When triclinic C12H14N2O3 (space group P-1) is calculated with r2SCAN+rVV10 shifted to the HSE06 gap, the reciprocal dispersive power is 3.4.
We ran r²SCAN on tetragonal MnRh14Ir (space group P4/mmm) and found that its magnitude of the Ir quadrupole coupling constant is 27.4 MHz and its highest ν_NQR(Ir) is 13.7 MHz.
When the 193Ir Mössbauer spectrum of tetragonal Zr2IrPdCu2Al2 (space group P-4m2) is calculated with r²SCAN, the ΔEQ(Ir) is 0.49 mm/s, the zz component of the Ir electric-field-gradient tensor in its principal axis system is 3.16 ×10²¹ V/m² and the asymmetry parameter η of the Ir EFG tensor is 0.00.
We ran HSE06+SOC on Cu2MgSnSe4 (space group P-42m) and found that its undoped a-axis Seebeck coefficient at 300 K is -396 μV K⁻¹, its undoped a-axis Seebeck coefficient at 600 K is -206 μV K⁻¹, its undoped a-axis Seebeck coefficient at 900 K is -141 μV K⁻¹, its Sc (undoped, 300 K) is -373 μV K⁻¹, its Sc (undoped, 600 K) is -203 μV K⁻¹ and its Sc (undoped, 900 K) is -152 μV K⁻¹.
We ran HSE06+SOC on holes in monoclinic SiTe2 (space group P21/c) and found that its peak τ-scaled power factor σS²/τ at 600 K under the constraint abs(S) ≥ 100 μV K⁻¹ is 22 ×10¹⁰ W/(m K² s).
When tetragonal Ba3Ru2O7 (space group I4/mmm) is calculated with r²SCAN, the magnon stiffness constant D is 165 meV Å² and the micromagnetic exchange stiffness is 1.6 pJ/m.
We ran r2SCAN+SOC on Fe8As (space group I4/mmm) and found that its As orbital moment for magnetization along the c axis is 0.002 Bohr magnetons and its orbital moment per As atom (M ∥ a) is 0.004 Bohr magnetons.
We ran r2SCAN+rVV10 on RuGa2(001) covered by CaAgP(10-10) and found that its interface dipole (ID) is -0.94 eV.